## rhombohedral dysprosium aluminate (DyAlO3) (space group R-3c, no. 167)
DFT (r2SCAN) results
net magnetization: 1.00 μB/atom

## tetragonal Mn4CP (space group I422, no. 97), lattice parameters set to Mn4BC values
DFT (r2SCAN) results
net magnetization: 0.62 μB/atom

## cubic Cs2VMnF6 (space group Fm-3m, no. 225)
DFT (r2SCAN) results
net magnetization: 0.20 μB/atom

## orthorhombic ordered Fe2Ga0.5Al0.5Sn (space group Pmmm, no. 47)
DFT (LDA) results
net magnetization: 0.02 μB/atom

## rhombohedral RuCo3 (space group R-3m, no. 166)
DFT (r2SCAN) results
net magnetization: 1.65 μB/atom

## rhombohedral Mo2TiS3Se3 (space group R3, no. 146), lattice parameters set to Zr2TiS3Se3 values
rVV10 results
net magnetization: 0.43 μB/atom

## trigonal CrCdInF6 (space group P312, no. 149)
MS-PBEl results
net magnetization: 0.33 μB/atom

## trigonal Fe2Al (space group P-3m1, no. 164)
r2SCAN+SOC results
net magnetization: 1.60 μB/atom